## monoclinic CuCd2GaS4 [No. 8]
DFT (r2SCAN) results
remark: may be too low, without LO-TO splitting
highest phonon frequency: 360 cm-1